Simulation summary

With RPBE, we obtain for atomic O adsorbed on bare θ-TaN(0001), ending in Ta (coverage of 1.12 nm⁻²) (remark: the surface is metastable, as it has a lower form) a shortest O-Ta bond length between adsorbate and surface of 2.06 Å.
With r2SCAN, we obtain for an O atom (bonded to 4 Zn; 3.44 Å from the defect) at interstitial H (charge +1; as a hydroxyl; nearest metals Ga at 2.4 Å, Zn at 2.5 Å, Zn at 2.6 Å, Ga at 2.8 Å and Zn at 3.1 Å) in Ga-Zn-O in the amorphous phase (Ga:Zn at. ratio 1:2) (remark: such values missed their lab check; a learned potential made the glass) a ¹⁷O NMR quadrupolar coupling parameter C_Q of 3.74 MHz and an electric field gradient asymmetry parameter of 0.27.
With scalar-relativistic r2SCAN, we obtain for an isolated pair of neutral C and Sb atoms (lowest electronic state found, spin-unrestricted) an expectation value of the total spin-squared operator S² at r = 1.1 Å of 0.76, an expectation value of the total spin-squared operator S² at r = 1.2 Å of 0.76, an expectation value of the total spin-squared operator S² at r = 1.3 Å of 0.76, an expectation value of the total spin-squared operator S² at r = 1.4 Å of 0.77, an expectation value of the total spin-squared operator S² at r = 1.5 Å of 0.78 and an expectation value of the total spin-squared operator S² at r = 1.6 Å of 0.79.
With r2SCAN+rVV10, we obtain for tetragonal (P42/nmc) ZrO2 (clamped to the polar phase's (111) plane at -1% biaxial strain, in its own lowest orientation) a Born effective charge Z* of Zr (average) of 5.45 e and a Born effective charge Z* of O (average) of -2.73 e.
Calculations on the WSSe/MoSe2 van der Waals bilayer (AbA BcB, upper layer ordered S-W-Se from the interface) (bottom-up stacking notation, uppercase anions, strained into a commensurate 1×1 cell) with LDA (remark: not checked against measurements) yield an interlayer separation measured between the facing planes of atoms of 2.941 Å, an electrostatic potential step Δφ across the slab (vacuum above minus below) of 539.6 mV, an interlayer shear phonon frequency with the layers treated as rigid of 20.4 cm^-1 and a LB mode frequency (rigid-layer approximation) of 29.7 cm^-1.
With LC-ωPBE-D3(BJ)/SMD//B3LYP-D4, we obtain for the HF-mediated splitting of the Hf–O bond in the HfF3-OSi(OH)3 cluster model of hafnium silicate in aqueous media (3 additional explicit waters, etchant concentration 1 mol/L, via initial coordination of the entering group to the metal) (remark: this method missed its lab check; includes the metal's uptake of water; the metal may hold too few waters; forms with a further bridge, which can be much lower, were left out) a ΔG of the reactant complex vs. separated reactants (25 °C) of -73.4 kJ/mol, a ΔG of TS1 for Hf-F bond formation at 25 °C with respect to the separate reactants of -32.5 kJ/mol, a relative free energy ΔG of IM1 at 25 °C (bond still intact, new ligand other than water at the metal centre, separated reactants taken as zero) of -38.3 kJ/mol, a ΔG(separated reactants → Int2) at 25 °C, with the bond still intact and a new ligand other than water on the metal of -75.6 kJ/mol, a Gibbs energy ΔG at 25 °C of the third intermediate referenced to the separated reactants (uncleaved bond, new ligand other than water at the metal centre) of -86.3 kJ/mol and a free energy of the Hf–O bond-breaking transition state TS4 relative to the isolated reactants at 25 °C of -60.6 kJ/mol.
Calculations on a Si atom (bonded to 4 O at 1.60 to 1.63 Å; 5.5 Å into the amorphous SiO2 from the electrode's outer plane) in a stack of Ru(0001)/a-SiO2/Ru(0001) stack with 1.1 extra O atoms per nm² with PBEsol ΔSCF on r2SCAN geometries (remark: atoms' shifts narrowly missed their lab check; one small model of the interface; the oxide's binding energies are probably too high) yield a Si 2p XPS peak position in binding energy (EF = 0, calibrated to one measured peak) of 103.18 eV.
Calculations on the C54 TiSi2(001) / 7.7 F atoms per nm² / bcc Mo(110) junction (layers listed bottom to top, 4:11 surface-cell match, strain up to 2%, close-packed rows of each crystal rotated 13° from those of the previous one, a < b < c setting) with PBEsol + Landauer transport (remark: the same calculation in r2SCAN missed its lab check on sharp joins of pure metals; an idealized interface; a lower structure may exist) yield a RA product of 3.77 fΩ m², a mean electron reflection probability 1 − ⟨T⟩, incident from the bottom TiSi2 lead of 63.3 %, an average reflection probability R for electrons incident from the upper Mo side of 83.6 % and a conductance per area from the Landauer formula of 0.1950 ×10¹⁵ S/m².